Calculated properties

Crystal, Symmetry, Case, Theory, Remark, Result, expt.
Ca3SSe2, "P3m1, #156", -, RPBE, -, average electron effective mass 0.60 mₑ, -
tetragonal BaTiO3, P4mm, "+1% biaxial strain in the (001) plane, other dimensions held", PBEsol, -, lowest optical phonon frequency at Γ (imaginary shown as negative) -183.3 cm⁻¹; mean high-frequency relative permittivity 6.196; static refractive index n(0) averaged over directions 2.489; birefringence (ne − no) -0.161, "unstrained BaTiO3 (P4mm): electronic permittivity = 5.8 (square of refractive index), refractive index = 2.4 (average); unstrained BaTiO3 (tetragonal, P4mm): size of the birefringence = 0.072 (single crystal, at 546.1 nm)"
NbRuN2, "P3m1, #156", -, MACE-MPA-0 (machine-learned potential), without LO-TO splitting, highest-frequency Γ mode without LO–TO splitting 453 cm⁻¹, -
Si2O3, "Cmcm, #63", -, HSE06@PBE, -, theoretical E_gap 1.14 eV, -